crystal; system; theory; remark; isotropic Si-29 hyperfine coupling of the atom with the most spin (charge state +1) [MHz]
O-vacancy defect near the interface of an amorphous SiO2 film on amorphous InGaZnO4 (model #2); 4.4 Å from interface 2 in a-SiO2, coordinated by 2 Si; hybrid DFT (HSE06); "one site in one model; this method missed its lab check"; -1230.7